First-principles data

- CuF3 (P6322), -3% biaxial strain in the (10-10) plane, other dimensions held: DFT-PBEsol frequency of the lowest Γ-point optical mode (negative values denote imaginary frequencies) 164.9 cm-1
- hexagonal ScZn3 (P6_3/mmc), on the lattice of TiZn3: DFT-r2SCAN mean density of states in a window of roughly ±0.2 eV centred on E_F 0.456 states/eV per atom
- Cd3Pt4Zn (I4/mmm): DFT-HSE06 E_f -0.51 eV/atom
- monoclinic Al4InNPAs3 (Cm): AM05 reciprocal of the direction-averaged inverse hole effective mass 0.378 m_0
- Cs2VMnF6 (Fm-3m): DFT-PBEsol frequency of the lowest Γ-point optical mode (negative values denote imaginary frequencies) 82.54 cm-1
- tetragonal HfGe2SiO8 (I-4m2): DFT-r2SCAN theoretical E_gap 2.46 eV
- tetragonal RuRh3Ga4 (P4/mmm): DFT-HSE06 V/N 13.4 Å³ per atom
- Ta2ZrC2Si (I4mm): PET-MAD-S 1.6 (machine-learned potential) frequency of the lowest Γ-point optical mode (negative values denote imaginary frequencies) 66.76 cm-1
- cubic Co8N (Fm-3m), +4.5% shear strain between [001] and [110]: SevenNet-0 (machine-learned potential) (remark: without LO-TO splitting) highest Γ-point phonon frequency 487 cm-1
- trigonal Mg4SiGeO8 (P3m1): MACE-MPA-0 (machine-learned potential) incompressibility 107 GPa
- LaGaSe2 (Pmn21): TM V/N 24.3 Å³ per atom
- Cd3ZnTeS3 (Pmm2): Stillinger-Weber (force field) polycrystalline shear wave velocity 2.646 km/s, Debye temperature derived from elastic moduli 296.9 K
- NbRh2Pd (P4/mmm): PET-OMAD-S (machine-learned potential) frequency of the lowest Γ-point optical mode (negative values denote imaginary frequencies) 126.7 cm-1
- MoNb2W3 (P4/mmm): TPSS mean density of states in a window of roughly ±0.2 eV centred on E_F 0.419 states/eV per atom
- orthorhombic CdMg3Se4 (Pmm2): DFT-PBEsol V/N 26.6 Å³ per atom
- monoclinic Li2Ga2Se3S (C2): DFT-r2SCAN conduction-band effective mass 0.30 m_0
- monoclinic Mg6Ga3Si2Ge (C2), -1.6% biaxial strain in the (001) plane: PET-OMAD-S (machine-learned potential) E(ε) − E(0) 3.821 meV atom⁻¹, average in-plane stress (tensile positive) -2.053 GPa
- monoclinic ScInY2N4 (C2/m): PET-OMat-S+D3(BJ) (machine-learned potential) (remark: without LO-TO splitting) highest Γ-point phonon frequency 579 cm-1
- orthorhombic ZrTa2C (Cmmm): optPBE-vdW V/N 16.5 Å³ per atom
- monoclinic Cu3TaSeS2Te (Cm): DFT-PBEsol relative permittivity ε_r (electronic contribution, averaged over directions) 7.684, directionally averaged long-wavelength refractive index 2.772
- tetragonal RbLiCl2 (P4/nmm), +2.4% uniaxial strain along [001], other dimensions held: DFT-r2SCAN static ε_r 7.3
- trigonal ZnAg (P-3m1): DFT-PBEsol ρλ perpendicular to the c-axis 9.494 10⁻¹⁶ Ω m², ρ_0λ along c 8.751 10⁻¹⁶ Ω m²
- rhombohedral Sc2Ti3Ir (R-3m): SevenNet-0 (machine-learned potential) (remark: doubtful: it relaxed to a cell whose proportions differ from the given one's by over 8%; without LO-TO splitting) highest Γ-point phonon frequency 212 cm-1
- tetragonal InAlP2 (P-4m2), at 0.5 GPa: DFT-HSE06 frequency of the lowest Γ-point optical mode (negative values denote imaginary frequencies) 65.04 cm-1
- orthorhombic Au5Al (Cmmm): DFT-HSE06 mean density of states in a window of roughly ±0.2 eV centred on E_F 0.252 states/eV per atom
- Ti3O4 (I4/mmm): DFT-HSE06 mean density of states in a window of roughly ±0.2 eV centred on E_F 0.219 states/eV per atom
- CdZrO3 (Pnma): optB88-vdW conduction-band effective mass 0.36 m_0
- orthorhombic MgCdS2 (Pmmn): DFT (LDA) V/N 18.2 Å³ per atom
- tetragonal Ti2Rh (I4/mmm), -1.2% biaxial strain in the (001) plane: DFT-HSE06 (remark: doubtful: the average over energy may be far from the value at the Fermi level itself, and can even change the other way) mean density of states in a window of roughly ±0.2 eV centred on E_F 0.332 states/eV per atom
- orthorhombic Cu2MnZrSe4 (Fmm2): PBEsol+U maximum site-projected spin moment 4.441 μB
- monoclinic In10PN (P2/m), on the lattice of Y10PN: PET-OMAD-S (machine-learned potential) (remark: without LO-TO splitting) highest Γ-point phonon frequency 311 cm-1
- rhombohedral Zn4SSeTe2 (R3m): MACE-MPA-0 (machine-learned potential) V/N 25.9 Å³ per atom